Simulation summary

We ran PET-MAD-S 1.6 (machine-learned potential) on tetragonal Ba2ZrTiO6 in P4mm (-1% uniaxial strain along [100]) and found that its mean atomic volume is 13.9 Å³/atom. When WReS4 in R3m (at 1.5 GPa) is calculated with PBE+D3(BJ), the mean atomic volume is 16.8 Å³/atom. We ran PBEsol on B2 MgSc and found that its mean atomic volume is 22.6 Å³/atom. We ran PET-OMat-S (machine-learned potential) on rhombohedral InVC2 in R3m and found that its mean atomic volume is 14.1 Å³/atom.